Crystal & Space group & Theory & K_0 [GPa] & observed \\
\hline
CdHgSSe & P3m1 & PBE & 47 & - \\
CuScTe2 & P3m1 & MACE-MPA-0 (machine-learned potential) & 57 & - \\
bromargyrite (AgBr) & - & LDA & 59 & bulk modulus 40.7 GPa (298 K, adiabatic) \\
W3VSi8 & Immm & SevenNet-0 (machine-learned potential) & 214 & - \\